DFT results

formula; symmetry; case; theory; remark; result
AlGaZnO4; R3m; -; PBEsol+D3(BJ); -; lowest zone-centre optic mode frequency (negative when imaginary) 102.3 1/cm
L10 PtPd; -; +0.75% isotropic strain within the (001) plane; PET-OMat-S (machine-learned potential); -; lowest zone-centre optic mode frequency (negative when imaginary) 140.8 1/cm
Ta3VO10; Pm; -; SevenNet-l3i5 (machine-learned potential); -; lowest zone-centre optic mode frequency (negative when imaginary) -214.3 1/cm
MgCuTe2; P3m1; -; PET-OMat-S (machine-learned potential); -; lowest zone-centre optic mode frequency (negative when imaginary) 14.98 1/cm
BaFe2P2Br2; C2/m; -; MACE-MPA-0 (machine-learned potential); -; lowest zone-centre optic mode frequency (negative when imaginary) 58.50 1/cm
vacancy-ordered double perovskite Cs2TeCl6; -; at 2 GPa; DFT (PBEsol); -; "lowest zone-centre optic mode frequency (negative when imaginary) 55.37 1/cm; mean high-frequency relative permittivity 3.863"
CdHgSTe; R3m; +1.5% isotropic strain within the (0001) plane; Stillinger-Weber (force field); -; lowest zone-centre optic mode frequency (negative when imaginary) 55.45 1/cm
CoNiSi4; P4/mmm; -4.5% isotropic strain within the (001) plane; r2SCAN meta-GGA; -; lowest zone-centre optic mode frequency (negative when imaginary) 222.7 1/cm
Si2GeSn; P3m1; -; DFT (PBE); -; lowest zone-centre optic mode frequency (negative when imaginary) 58.27 1/cm
CuNiRh2F12; P-1; -; PET-OMat-S (machine-learned potential); -; lowest zone-centre optic mode frequency (negative when imaginary) 90.80 1/cm
Ta2NbP3; P-62c; -; DFT (PBEsol); -; lowest zone-centre optic mode frequency (negative when imaginary) -68.85 1/cm
Hf3Si3N8; P-6; -; MACE-MPA-0+D3(BJ) (machine-learned potential); -; lowest zone-centre optic mode frequency (negative when imaginary) -176.6 1/cm
NaICl2; R-3m; -; DFT-LDA; doubtful; lowest zone-centre optic mode frequency (negative when imaginary) 17.45 1/cm
SnSi3O8; Fmm2; -; MACE-MPA-0 (machine-learned potential); -; lowest zone-centre optic mode frequency (negative when imaginary) -136.4 1/cm
Ge3Si; P-3m1; -1% isotropic strain within the (11-20) plane; GFN1-xTB (tight binding); -; lowest zone-centre optic mode frequency (negative when imaginary) 42.07 1/cm
InGaN2; P-4m2; ε_[001] = +4.5%, uniaxial; SevenNet-l3i5 (machine-learned potential); -; lowest zone-centre optic mode frequency (negative when imaginary) 140.7 1/cm
HfGeO4; Cmmm; -; MACE-MPA-0+D3(BJ) (machine-learned potential); -; lowest zone-centre optic mode frequency (negative when imaginary) 121.2 1/cm
2H-WSe2; P63/mmc; -; r²SCAN+rVV10; -; lowest zone-centre optic mode frequency (negative when imaginary) 19.92 1/cm
ζ-Fe2N-type W2C; -; -; DFT (PBEsol); -; lowest zone-centre optic mode frequency (negative when imaginary) 104.7 1/cm
Cd3ZnS2Se2; Cmm2; -; DFT (PBEsol); -; lowest zone-centre optic mode frequency (negative when imaginary) 45.53 1/cm
TaWMoS6; -; nanosheet; r2SCAN meta-GGA; -; lowest zone-centre optic mode frequency (negative when imaginary) 94.81 1/cm
InAlCdO4; R3m; -; SevenNet-l3i5 (machine-learned potential); -; lowest zone-centre optic mode frequency (negative when imaginary) 69.54 1/cm
WMoSe4; Pmmn; ε_[001] = -3%, uniaxial; PET-OMAD-S+D3(BJ) (machine-learned potential); -; lowest zone-centre optic mode frequency (negative when imaginary) 29.57 1/cm
Nb4CN3; Pm-3m; -; PET-OMat-S (machine-learned potential); -; lowest zone-centre optic mode frequency (negative when imaginary) -241.1 1/cm